With ωB97M-V//r2SCAN+rVV10, we obtain for the reaction C3H9Si* + H2 → C3H10Si + H* at a full inhibitor layer of (dimethylamino)trimethylsilane (bound by SiMe3(NMe2) + H* → SiC3H9* + C2H7N; 0.7 per nm²) on methylated amorphous SiO2 with 2.8 × 10¹⁴ Si-CH3/cm² and 1.4 × 10¹⁴ OH/cm² (SiOCH model) (slab cell with a surface area of 1.45 nm²) (remark: r2SCAN+rVV10 missed its lab check on layers' densities and losses; one patch of a glass that a learned potential made; the slab may have a lower form) an activation barrier (from the adsorbed state) of 2.71 eV, a transition-state energy (relative to the separated reactants) of 2.67 eV, a reaction energy (from the separated reactants to the adsorbed products) of 0.89 eV, a reaction energy (from the separated reactants to the separated products) of 1.38 eV and a desorption energy of the gaseous product of 0.50 eV.
Calculations on an O atom (bonded to 4 Hf at 2.16 to 2.30 Å; 4.6 Å into the monoclinic HfO2(001) from the electrode's outer plane) in a stack of monoclinic HfO2(001) film with TaN(001) top and bottom electrodes with LAK ΔSCF on r2SCAN geometries (remark: atoms' shifts narrowly missed their lab check; one small model of the interface; the stack has a lower, rebuilt form; the oxide's binding energies are probably too high) yield a core-level O 1s binding energy (from the Fermi level, calibrated to one measured line) of 531.62 eV.